Simulation summary

Q: What does HSE06 give for a vacancy–fluorine defect pair (V_Zn–F_O) in wurtzite ZnO (charge +1, spin 1, about Cs symmetry, nucleus: O with 3 Zn at 1.90 Å, 3.43 Å from the atom with the most spin)?
A: The principal component of A(¹⁷O) with the smallest absolute value is -0.33 MHz, the oxygen-17 hyperfine interaction tensor eigenvalue with the middle absolute value is -1.91 MHz, the ¹⁷O A-tensor eigenvalue of largest magnitude is -14.5 MHz and the core spin-polarisation contribution to A_iso(¹⁷O) is 4.45 MHz.

Task: estimate the HSE06 result for an interstitial titanium atom (Tiᵢ) in m-HfO₂ (charge -1, spin 1/2, about C1 symmetry, nucleus: O with 4 Hf at 2.10 to 2.25 Å, 3.24 Å from the atom with the most spin).
Answer: principal component of A(¹⁷O) with the smallest absolute value -12.8 MHz, oxygen-17 hyperfine interaction tensor eigenvalue with the middle absolute value -12.9 MHz, ¹⁷O A-tensor eigenvalue of largest magnitude -23.6 MHz and core spin-polarisation contribution to A_iso(¹⁷O) 2.25 MHz

Q: What does HSE06 give for a vacancy–arsenic defect pair (V_Si–As_Si) in low quartz (SiO₂) (charge 0, spin 1/2, about C1 symmetry, nucleus: O with 2 Si at 1.67 Å, part of the defect, 2.88 Å from the atom with the most spin)?
A: The principal component of A(¹⁷O) with the smallest absolute value is -0.07 MHz, the oxygen-17 hyperfine interaction tensor eigenvalue with the middle absolute value is 0.89 MHz, the ¹⁷O A-tensor eigenvalue of largest magnitude is 0.95 MHz and the core spin-polarisation contribution to A_iso(¹⁷O) is -0.03 MHz.

Q: What does HSE06 give for carbon replacing oxygen (C_O) in beta-Ga₂O₃ in C2/m, monoclinic (charge +3, spin 1/2, on the O site with 3 Ga at a mean 1.91 Å, about C1 symmetry, nucleus: O with 1 C at 1.40 Å and 2 Ga at 1.95 to 2.04 Å, 1.4 Å from the atom with the most spin) (remark: this charge is never the stable one)?
A: The principal component of A(¹⁷O) with the smallest absolute value is -5.65 MHz, the oxygen-17 hyperfine interaction tensor eigenvalue with the middle absolute value is -8.17 MHz, the ¹⁷O A-tensor eigenvalue of largest magnitude is -58.3 MHz and the core spin-polarisation contribution to A_iso(¹⁷O) is 12.0 MHz.

Q: What does HSE06 give for interstitial O in hexagonal La2O3 in P-3m1 (charge +1, spin 1/2, about Ci symmetry, nucleus: O with 4 La at 2.38 to 2.41 Å and 1 O at 2.60 Å, 2.6 Å from the atom with the most spin, mean of 2 alike) (remark: this charge is never the stable one)?
A: The principal component of A(¹⁷O) with the smallest absolute value is 0.92 MHz, the oxygen-17 hyperfine interaction tensor eigenvalue with the middle absolute value is 1.04 MHz, the ¹⁷O A-tensor eigenvalue of largest magnitude is -15.6 MHz and the core spin-polarisation contribution to A_iso(¹⁷O) is 4.51 MHz.

Q: What does HSE06 give for a vacancy–carbon defect pair (V_Al–C_Al) in alpha-Al₂O₃ (charge +1, spin 3/2, about C1 symmetry, nucleus: O with 4 Al at 1.85 to 2.07 Å, 2.44 Å from the atom with the most spin) (remark: a state with opposed spins is lower; the ground state is unsure)?
A: The principal component of A(¹⁷O) with the smallest absolute value is 0.60 MHz, the oxygen-17 hyperfine interaction tensor eigenvalue with the middle absolute value is 0.83 MHz, the ¹⁷O A-tensor eigenvalue of largest magnitude is -23.3 MHz and the core spin-polarisation contribution to A_iso(¹⁷O) is 6.72 MHz.

Q: What does HSE06 give for a vacancy–vacancy defect pair (V_O–V_O) in cubic Y₂O₃ (charge -1, spin 1/2, about C2 symmetry, nucleus: O with 4 Y at 2.22 to 2.30 Å, 4.54 Å from the atom with the most spin, mean of 2 alike)?
A: The principal component of A(¹⁷O) with the smallest absolute value is -4.65 MHz, the oxygen-17 hyperfine interaction tensor eigenvalue with the middle absolute value is -4.85 MHz, the ¹⁷O A-tensor eigenvalue of largest magnitude is -9.21 MHz and the core spin-polarisation contribution to A_iso(¹⁷O) is 0.83 MHz.

Task: estimate the HSE06 result for a vacancy–carbon defect pair (V_O–C_O) in HfZrO₄ in Pc, monoclinic (polar orthorhombic phase, Hf and Zr in alternate (001) planes, charge +3, spin 1/2, on the O site with 1 Hf and 2 Zr at a mean 2.11 Å and the O site with 2 Hf and 1 Zr at a mean 2.11 Å, about C1 symmetry, nucleus: O with 2 Hf at 2.13 to 2.28 Å and 2 Zr at 2.16 to 2.22 Å, 2.69 Å from the atom with the most spin).
Answer: principal component of A(¹⁷O) with the smallest absolute value -0.48 MHz, oxygen-17 hyperfine interaction tensor eigenvalue with the middle absolute value -0.74 MHz, ¹⁷O A-tensor eigenvalue of largest magnitude -17.3 MHz and core spin-polarisation contribution to A_iso(¹⁷O) 4.34 MHz

Task: estimate the HSE06 result for chromium replacing indium (Cr_In) in bixbyite In₂O₃ (charge +1, spin 1, on the In site with 6 O at a mean 2.19 Å, about C2 symmetry, nucleus: O with 1 Cr at 1.91 Å and 3 In at 2.26 to 2.32 Å, 1.91 Å from the atom with the most spin, mean of 2 alike).
Answer: principal component of A(¹⁷O) with the smallest absolute value 1.26 MHz, oxygen-17 hyperfine interaction tensor eigenvalue with the middle absolute value -4.73 MHz, ¹⁷O A-tensor eigenvalue of largest magnitude 13.0 MHz and core spin-polarisation contribution to A_iso(¹⁷O) -3.02 MHz

Task: estimate the HSE06 result for an oxygen-site vacancy (V_O) in zircon (ZrSiO₄) (charge -1, spin 1/2, about Cs symmetry, nucleus: O with 1 Si at 1.61 Å and 2 Zr at 2.20 to 2.21 Å, 2.21 Å from the atom with the most spin, mean of 2 alike).
Answer: principal component of A(¹⁷O) with the smallest absolute value 0.69 MHz, oxygen-17 hyperfine interaction tensor eigenvalue with the middle absolute value 6.84 MHz, ¹⁷O A-tensor eigenvalue of largest magnitude 7.20 MHz and core spin-polarisation contribution to A_iso(¹⁷O) 0.92 MHz

Task: estimate the HSE06 result for chlorine replacing oxygen (Cl_O) in monoclinic ZrO₂ in P2₁/c, monoclinic (charge 0, spin 1/2, on the O site with 3 Zr at a mean 2.09 Å, about C1 symmetry, nucleus: O with 4 Zr at 2.15 to 2.28 Å, 3.77 Å from the atom with the most spin).
Answer: principal component of A(¹⁷O) with the smallest absolute value 1.64 MHz, oxygen-17 hyperfine interaction tensor eigenvalue with the middle absolute value 1.79 MHz, ¹⁷O A-tensor eigenvalue of largest magnitude -5.34 MHz and core spin-polarisation contribution to A_iso(¹⁷O) 1.50 MHz

Q: What does HSE06 give for phosphorus replacing oxygen (P_O) in periclase (MgO) (charge 0, spin 1/2, about D3d symmetry, nucleus: O with 6 Mg at 2.09 to 2.10 Å, 5.95 Å from the atom with the most spin, mean of 6 alike)?
A: The principal component of A(¹⁷O) with the smallest absolute value is -0.21 MHz, the oxygen-17 hyperfine interaction tensor eigenvalue with the middle absolute value is -0.23 MHz, the ¹⁷O A-tensor eigenvalue of largest magnitude is -1.17 MHz and the core spin-polarisation contribution to A_iso(¹⁷O) is 0.21 MHz.

Q: What does HSE06 give for Mg on Sn's site in rutile SnO2 in P42/mnm (charge +1, spin 3/2, about Cs symmetry, nucleus: O with 2 Sn at 2.16 to 2.18 Å and 1 Mg at 2.22 Å, with the most spin, mean of 3 alike) (remark: a lower, rearranged state exists; the ground state is unsure)?
A: The principal component of A(¹⁷O) with the smallest absolute value is 27.0 MHz, the oxygen-17 hyperfine interaction tensor eigenvalue with the middle absolute value is 27.4 MHz, the ¹⁷O A-tensor eigenvalue of largest magnitude is -106 MHz and the core spin-polarisation contribution to A_iso(¹⁷O) is 38.5 MHz.

Task: estimate the HSE06 result for a nitrogen antisite on the oxygen site (N_O) in sinoite (Si₂N₂O) (charge 0, spin 1/2, about Cs symmetry, nucleus: O with 2 Si at 1.62 Å, 5.19 Å from the atom with the most spin, mean of 2 alike).
Answer: principal component of A(¹⁷O) with the smallest absolute value -2.00 MHz, oxygen-17 hyperfine interaction tensor eigenvalue with the middle absolute value -2.05 MHz, ¹⁷O A-tensor eigenvalue of largest magnitude -3.27 MHz and core spin-polarisation contribution to A_iso(¹⁷O) 0.24 MHz

Task: estimate the HSE06 result for a hydrogen–hydrogen defect pair (Hᵢ–Hᵢ) in rutile TiO₂ (charge +1, spin 1/2, about C1 symmetry, nucleus: O with 3 Ti at 1.85 to 2.04 Å, 2.04 Å from the atom with the most spin) (remark: this charge is never the stable one).
Answer: principal component of A(¹⁷O) with the smallest absolute value 0.11 MHz, oxygen-17 hyperfine interaction tensor eigenvalue with the middle absolute value 7.81 MHz, ¹⁷O A-tensor eigenvalue of largest magnitude 9.61 MHz and core spin-polarisation contribution to A_iso(¹⁷O) -1.02 MHz

Q: What does HSE06 give for a vacancy–vacancy defect pair (V_O–V_O) in α-quartz GeO₂ in P3₁21, trigonal (charge -1, spin 1/2, about C2 symmetry, nucleus: O with 2 Ge at 1.72 to 1.81 Å, 4.15 Å from the atom with the most spin, mean of 2 alike)?
A: The principal component of A(¹⁷O) with the smallest absolute value is -27.8 MHz, the oxygen-17 hyperfine interaction tensor eigenvalue with the middle absolute value is -28.5 MHz, the ¹⁷O A-tensor eigenvalue of largest magnitude is -53.5 MHz and the core spin-polarisation contribution to A_iso(¹⁷O) is 6.44 MHz.

Q: What does HSE06 give for phosphorus replacing oxygen (P_O) in InGaZnO₄ in P2/m, monoclinic (Ga and Zn ordered in rows, charge 0, spin 1/2, on the O site with 2 Ga and 2 Zn at a mean 2.03 Å, about Cs symmetry, nucleus: O with 1 Zn at 1.97 Å and 3 In at 2.15 to 2.17 Å, 3.03 Å from the atom with the most spin) (remark: this charge is never the stable one)?
A: The principal component of A(¹⁷O) with the smallest absolute value is -22.2 MHz, the oxygen-17 hyperfine interaction tensor eigenvalue with the middle absolute value is -22.4 MHz, the ¹⁷O A-tensor eigenvalue of largest magnitude is -43.3 MHz and the core spin-polarisation contribution to A_iso(¹⁷O) is 5.53 MHz.